First-principles data

methylated amorphous SiO2 (a model of SiOCH), with 2.8 Si-CH3 and 1.4 OH per nm², reaction O-H* + Ru(EtCp)2 → O-Ru(EtCp)* + EtCpH (Ru(EtCp)2 = bis(ethylcyclopentadienyl)ruthenium) at a full inhibitor layer of butyltrihydroxysilane (bound by Si(nBu)(OH)3 → SiC4H11O3* + H*; 2.8 per nm²), less one molecule per cell,, 1.45 nm² cell, gas at 10 Pa | transition-state theory on HSE06-D3(BJ)//r2SCAN+rVV10 (remark: not checked against measurements; one patch of a glass that a learned potential made; the slab may have a lower form; with estimated vibrations) | log10 of the forward rate constant from the adsorbed state (s⁻¹) at 250 °C: -14.9
interstitial Ru in OSG (SiCOH) (a quarter of bridging linkages CH2), charge +1, mean over cells' lowest sites | r2SCAN (remark: this method missed its lab check; the glass is a bond-switching model) | separation of the ruthenium atom from its closest neighbor: 2.31 Å
ZrO2:(Ga,Nb) in the polar Pca2₁ phase, on 6.25% and 6.25% of cation sites respectively, stress-free, one quasi-random Zr28Ga2Nb2O64 cell, uniform polarization reversal with oxygen crossing the cation planes, through Pbcm | r2SCAN+rVV10 (remark: not checked against measurements) | ferroelectric switching barrier: 119.8 meV per formula unit | energy of the switched state relative to the initial state, with the dopant sites unchanged: 3.7 meV per formula unit | spontaneous polarization Ps (half the switched charge along c): 72.6 μC cm⁻²
Pca2₁ Hf0.5Zr0.5O2 with 12.5% Ce on the cation sites, (111) film at -2% biaxial strain, one quasi-random Hf14Zr14Ce4O64 cell, single domain, axis 1 the long one and 3 along the polarization as counted from fluorite | PBEsol (remark: not checked against measurements) | piezoelectric stress constant e33: -1.90 C/m2 | piezoelectric stress constant e31: -0.97 C/m2 | piezoelectric stress constant e32: -1.53 C/m2 | piezoelectric stress constant e15: -0.04 C/m2 | piezoelectric stress constant e24: 0.84 C/m2